compound & case & method & remark & electronic energy of the seventh transition state relative to the separated reactants (Sn-O forms, Si-Sn breaks, O-O breaks and 3 H transfers) [kJ/mol] \\
\hline
the aqueous oxidation of the Si-Sn bond of SiF3-SnH3 (a cluster model of SiGeSn) by HO2⁻ & 3 further explicit waters, etchant at 1 mol/L, multistep oxidation & ωB97M-V/SMD//B3LYP-D4 & this method missed its lab check & -84.3 \\